First-principles data

pristine (0001) facet of α-phase Al₂O₃, surface O atom (bonded to 2 Al, and to Mo of the adsorbate; 0.1 Å below the adsorbate-free surface's top heavy atom) beside the adsorbed product of the step MoF6 → MoF5* + F*, coverage 0.73 per nm² by r²SCAN on r²SCAN+rVV10 geometries (remark: the product may have lower forms; less sure, as electrons probably drifted into a level that the hole pulls down) => Bader charge of O (with the core hole, counting its charge) -0.77 e
gaseous AlH(NMe2), name: (dimethylamido)hydridoaluminium by ωB97X-D3(BJ) => zero-point energy 2.416 eV
MoCl₄(ads) → MoCl₃(ads) + Cl(ads) on Si-terminated tetragonal MoSi₂(112) by r²SCAN+rVV10//rev-vdW-DF2 (remark: this method puts whole depositions too far uphill) => reaction energy (each species adsorbed separately) -2.17 eV
HfO₂, tetragonal, S.G. P42/nmc, 6.25% of cation sites occupied by Si, clamped to the polar phase's (111) plane at 0% biaxial strain, in its own lowest orientation, one quasi-random Hf30Si2O64 cell by r²SCAN+rVV10 (remark: this method missed its lab check; the tetragonal cell is distorted, and is tetragonal only on average; linear only in small fields; functionals disagree widely) => mean static permittivity (at fixed strain) 104.6, static permittivity normal to the film (at fixed strain, with its fourfold axis at about 55° to the film's normal) 100.6, lowest principal static permittivity (at fixed strain) 19.3, middle principal static permittivity (at fixed strain) 38.5, highest principal static permittivity (at fixed strain) 256.1
the first intermediate in the aqueous cleavage of the Hf-O bond of Hf(OH)3-OTi(OH)3 (a cluster model of doped or mixed HfO2) by HF with H3O⁺, 3 further explicit waters, etchant at 1 mol/L, its parts already together, a path on which the metal first binds the new group; at this point: with the bond whole and a new group other than water on the metal by B3LYP-D4/C-PCM => Hf-O distance (bond to the leaving group) 2.036 Å, Hf-F distance (new bond) 1.986 Å, angle between the new bond and the bond to the leaving group 100 degrees
CoH(PF₂)(PF₃)* fragmentation step giving CoH(PF₃)* + PF₂* on a CoAl(110) slab with an Al/Co mixed termination by harmonic transition-state theory on RPBE//rev-vdW-DF2 (remark: may include the slab's own magnetism) => log10 of the forward rate constant in s⁻¹ (200 °C) 6.3, log10 of the forward rate constant in s⁻¹ (300 °C) 7.5, log10 of the forward rate constant in s⁻¹ (400 °C) 8.3
gaseous CaH2, name: calcium dihydride by ωB97M-V//ωB97X-D3(BJ) => H 1s share of the orbital emptied by vertical ionization 93 %, share of the orbital emptied by vertical ionization that lies outside the free atoms' occupied shells 6 %, root-mean-square radius of the orbital emptied by vertical ionization 2.3 Å
OH- and NH-terminated β-Si₃N₄(0001) (6.0 OH/nm², 6.0 NH/nm²), inhibitor layer of butanal (bound by butanal + H* → C4H9O*), 1.50 nm² cell by optB88-vdW//r²SCAN+rVV10 (remark: r2SCAN+rVV10 missed its lab check on layers' densities and losses; the slab has a lower form; this layer may not form) => saturation coverage (until sites run out or further molecules gain over 0.5 eV less than the first) 6.0 molecules per nm²
gas-phase reaction Fe(acac)3 + NH3 → Fe(NH2)(acac)2 + Hacac, acac: acetylacetonato by ωB97M(2)//PBE0-D3(BJ) (remark: not checked against measurements; a ground state's spin is unsure) => reaction enthalpy at 298 K 96.1 kJ/mol
elementary step CH₃C(C)C(CH₂)CH₂* + * → CH₃C(C)C(CH)CH₂* + H* on Ru(101̄5) by harmonic transition-state theory on RPBE//rev-vdW-DF2 => log10 of the forward rate constant in s⁻¹ (200 °C) 3.1, log10 of the forward rate constant in s⁻¹ (300 °C) 4.8, log10 of the forward rate constant in s⁻¹ (400 °C) 6.1, log10 of the backward rate constant in s⁻¹ (300 °C, per site at unit coverages) 5.8
gas-phase reaction MoI4 + NH3 → MoI3(NH2) + HI by r²SCAN-D4//PBE0-D3(BJ) (remark: not checked against measurements; the saddle lies below the separated products; the barrier from the reactants' complex may be much higher) => activation enthalpy at 298 K (one step, from separated reactants) 58.7 kJ/mol
the gas-phase ion-pair formation e⁻ + BH2(NEtMe) → BH(NEtMe)⁺ + H⁻ + e⁻ by ωB97M-V//ωB97X-D3(BJ) (remark: not checked against measurements) => thermochemical threshold energy at 0 K 9.89 eV
aqueous-phase Ga(OH)₂(H₂O)-OIn(OH)₂(H₂O), before any attack on the bond shown by the dash, its lowest tautomer has a proton moved by ωB97M-V/SMD//B3LYP-D4 => Ga-O Wiberg bond order (bond to the leaving group) 0.48, intrinsic atomic orbital charge on the central Ga 1.39 e, intrinsic atomic orbital charge on the leaving O -0.87 e, HOMO energy -10.788 eV, LUMO energy (may be a diffuse state) -0.016 eV
threefold-coordinated N with a dangling bond (bonded to three Ga) near the Al₂SiO₅/GaN(0001) interface, 1.0 Å into the GaN from interface 2, the N face, (000-1), of GaN against Al2SiO5, total charge 0, reaction: N• + H2 → N-H + H by r²SCAN+rVV10 (remark: one path at one site in one model; not checked against measurements) => forward barrier 0.21 eV, reverse barrier 0.58 eV, reaction energy (final less initial state) -0.37 eV
NH₂NH* fragmentation step giving NH₂* + NH* on a TiN(100) slab with an N/Ti mixed termination by rev-vdW-DF2 => N-N distance in the transition state (breaking bond) 1.97 Å, magnitude of the transition state's imaginary frequency (rigid slab) 543 cm-1, net Bader charge on the adsorbate in the transition state -0.83 e, zero-point correction to the forward barrier -0.12 eV
gas-phase negative ion formation via e⁻ + CoHF → CoH + F⁻ by B2GP-PLYP-D3(BJ)//ωB97X-D3(BJ) (remark: not checked against measurements; spin-contaminated; an electronic state is unsure) => thermochemical threshold energy at 0 K 2.15 eV
a-In-Zn-O (cation ratio In:Zn = 5:1), In atom (bonded to 5 O; to 6 O without the defect; 2.74 Å from the defect) at an O vacancy holding two H (charge 0; as two H on metals; the missing O was bonded to 4 In and 1 Zn; nearest metals Zn at 1.7 Å, In at 2.4 Å, In at 2.6 Å, In at 2.7 Å and In at 2.7 Å) by LAK on r²SCAN geometries (remark: such values missed their lab check, which had only other elements; a learned potential made the glass) => quadrupole coupling C_Q of ¹¹⁵In 240 MHz
free pair of neutral titanium and hafnium atoms, lowest electronic state found, classical scattering by the repulsive part of the potential, Hf striking Ti at rest, by laboratory energy by scalar-relativistic r²SCAN (remark: not checked against measurements) => nuclear stopping cross section (at 473 eV) 631 eV Å², nuclear stopping cross section (at 1419 eV) 1210 eV Å², nuclear stopping cross section (at 4729 eV) 2290 eV Å², nuclear stopping cross section (at 14187 eV) 3680 eV Å²
gas-phase dissociative electron attachment e⁻ + GaMeI → GaI⁻ + CH3 by CCSD(T)//ωB97X-D3(BJ) (remark: not checked against measurements) => thermochemical threshold energy at 0 K 0.40 eV
CoF₂* on Co(0001) by RPBE//rev-vdW-DF2 (remark: the same calculation in rev-vdW-DF2 missed its lab check) => adsorption energy (negative if bound) -1.71 eV, formation energy (against Co(s), HF(g) and H2(g)) 0.18 eV
hydrogenated amorphous silicon carbon nitride (SiCN:H) with 39 at.% H (model composition Si₃₆N₂₂C₂₈H₅₄), reaction Si-H + H2O → Si-OH + H2 of one molecule with one Si-H bond, at one 1.5 Å bond picked for a low transition state, with the attacked Si bonded to 1 H, 1 N and 2 C, and the leaving H to 1 Si by transition-state theory on r²SCAN+rVV10 (remark: not checked against measurements; the glass is a bond-switching model; may be several orders of magnitude too high; no tunnelling or back reaction) => log10 of the rate constant in s⁻¹ (once the molecule is beside the bond, 25 °C) -14.6, log10 of the rate per bond in s⁻¹ (in equilibrium with the gas at 1 bar, 25 °C) -14.6
InGaZnO₄ in the amorphous phase, O atom (bonded to 3 In; 3.17 Å from the defect) at an O vacancy holding two H (charge +2; as one H on metal and a hydroxyl; the missing O was bonded to 2 In and 1 Ga; nearest metals Ga at 1.8 Å, In at 2.1 Å, In at 3.0 Å, Ga at 3.7 Å and Ga at 3.7 Å) by HSE06 on r²SCAN geometries (remark: such values missed their lab check; a learned potential made the glass; the sign means little, as η is near 1) => quadrupole coupling C_Q of ¹⁷O 4.36 MHz
H-terminated Si(100)-(2×1), one H per surface dimer atom, reaction Ru(tmm)(CO)3 → Ru(tmm)(CO)2* + CO (Ru(tmm)(CO)3 = tricarbonyl(trimethylenemethane)ruthenium) at a full inhibitor layer of butylphosphonic acid (bound by BuPO3H2 + H* → PC4H10O3* + H2; 5.1 per nm²), less one molecule per cell,, 1.18 nm² cell, gas at 10 Pa by transition-state theory on optB88-vdW//r²SCAN+rVV10 (remark: not checked against measurements; from a constrained structure, not a true saddle; the final products' energy is unknown; with estimated vibrations) => log10 of the net rate per site in s⁻¹, ignoring competing reactions (150 °C) -64.7, log10 of the net rate per site in s⁻¹, ignoring competing reactions (250 °C) -52.2, log10 of the net rate per site in s⁻¹, ignoring competing reactions (350 °C) -43.7
8L MoS₂ (AbA BcB CaC AbA BcB CaC AbA BcB stacking), sites lettered from the bottom, anions in capitals by rev-vdW-DF2 (remark: not checked against measurements) => mean electrostatic potential at layer 2's atoms minus layer 1's (from the bottom) -53.2 mV, mean electrostatic potential at layer 3's atoms minus layer 2's (from the bottom) -63.3 mV, mean electrostatic potential at layer 4's atoms minus layer 3's (from the bottom) -63.2 mV, mean electrostatic potential at layer 5's atoms minus layer 4's (from the bottom) -63.4 mV, mean electrostatic potential at layer 6's atoms minus layer 5's (from the bottom) -63.3 mV, mean electrostatic potential at layer 7's atoms minus layer 6's (from the bottom) -63.4 mV